DFT results

Cs<sub>2</sub>SnCdI<sub>6</sub> [No. 83] ((100) biaxial strain, ε = +0.75%) was studied in DFT-PBEsol, where its hole conductivity effective mass (directional harmonic mean) equals 0.320 m_0.

Within DFT (r2SCAN), ordered ZnSn<sub>0.5</sub>Ge<sub>0.5</sub>O<sub>3</sub> [No. 146] is found to have a hole conductivity effective mass (directional harmonic mean) of 2.481 m_0.